NaCrS2 (space group P-3m1), on the lattice of NaCrSe2 by PBEsol+U+SOC => largest spin moment on one atom 3.336 μB, largest orbital moment on one atom, in size 0.026 μB; vs experimental value: unstrained NaCrS2 (R-3m): ordered moment 2.48 μB (for Cr, powder neutron diffraction)